* Lu3YO6 [P3m1], on the lattice of La3YO6: DD-r²SCANH calculated VBM–CBM gap 5.50 eV
* Ba2LaRuO6 [R-3], +1% uniaxial strain along [0001]: HSE06 (remark: not the ground state) calculated VBM–CBM gap 2.24 eV
* ScIn2AlO6 [C2/m, no. 12]: DD-r²SCANH calculated VBM–CBM gap 3.94 eV
* CsCl-type NiAl, applied [001]–[110] shear of +6.75%: HSEsol calculated VBM–CBM gap 0.00 eV; vs experiment: unstrained NiAl (CsCl structure, Pm-3m): band gap = 0 eV (metallic, no gap)
* BaScP [P4/nmm]: HISS calculated VBM–CBM gap 0.00 eV
* NiAgIn2 [P-3m1, no. 164]: r²SCAN calculated VBM–CBM gap 0.00 eV
* NaYLuF7 [Amm2, no. 38]: PBEsol calculated VBM–CBM gap 5.67 eV
* K4CdAs2 [R-3m, no. 166]: LDA calculated VBM–CBM gap 0.65 eV
* MgY2O4 [Cmcm]: r²SCANh+SOC calculated VBM–CBM gap 4.69 eV
* Pb2SnS3 [Immm, no. 71], biaxial ε∥ = +1%, (010) plane: HSE12s calculated VBM–CBM gap 0.34 eV
* KAuSe [Cmcm, no. 63]: r²SCANh calculated VBM–CBM gap 2.82 eV
* ordered Ta0.6Nb0.4 [I4/mmm, no. 139]: PBEsol+DMFT calculated VBM–CBM gap 0.00 eV
* TaZnAg [P4/nmm, no. 129], keeping the TaAuAg lattice: HSE12 calculated VBM–CBM gap 0.00 eV
* Ga3NPSb [P3m1, no. 156], under an applied pressure of 2 GPa: HSE06 calculated VBM–CBM gap 0.00 eV
* AgSiAs [R3m, no. 160], keeping the AgSiP lattice: HSE06 calculated VBM–CBM gap 0.75 eV
* Si2Sb2TeSe5 [P1], at 3 GPa: EV93 calculated VBM–CBM gap 0.62 eV
* Ga2Sc2AlN5 [R3m, no. 160], under an applied pressure of 12 GPa: HSE06 calculated VBM–CBM gap 1.81 eV
* Na2SiSO6 [R3, no. 146]: ωB97X calculated VBM–CBM gap 11.47 eV
* SrBaAgBi [F-43m, no. 216], keeping the SrCaAgBi lattice: vdW-DF3-opt1 calculated VBM–CBM gap 0.00 eV
* MnRhPtZn [F-43m]: HSE06 calculated VBM–CBM gap 0.00 eV
* SrMgAu2 [P4/mmm, no. 123], keeping the CaMgAu2 lattice: HSE06 calculated VBM–CBM gap 0.00 eV
* Li2AgSn [F-43m]: AM05 calculated VBM–CBM gap 0.00 eV
* CaCdF4 [I41/amd], on the lattice of CaZnF4: HSE06 calculated VBM–CBM gap 6.68 eV
* RbCrSe2 [R3m, no. 160]: HSE06 calculated VBM–CBM gap 1.49 eV